Simulation summary

optB86b-vdW run on monolayer SnSe2 on a polar monolayer of α-In2Se3-type In2Te3, 2×2 on √3×√3 cells, rotated by 30°, the polar layer strained to fit, the polar layer's dipole towards SnSe2, which lies on its fourfold side (remark: not checked against measurements; rough, as the gap is nearly or fully closed) finished: step in the planar-averaged electrostatic potential, upper vacuum minus lower = 0.352 V
rev-vdW-DF2 run on monolayer ZrSe2 on a polar monolayer of α-In2Se3-type Ga2Se3, 1×1 on 1×1 cells, the polar layer strained to fit, the polar layer's dipole towards ZrSe2, which lies on its fourfold side (remark: not checked against measurements; rough, as the gap is nearly or fully closed) finished: step in the planar-averaged electrostatic potential, upper vacuum minus lower = 0.725 V
rev-vdW-DF2 run on 1L-ZrSe2 on polar 1L-CuBiP2Se6, √3×√3 on 1×1 cells, rotated by 30°, the polar layer strained to fit, the polar layer's dipole towards ZrSe2, which lies on its side with the Cu (remark: not checked against measurements) finished: step in the planar-averaged electrostatic potential, upper vacuum minus lower = 0.156 V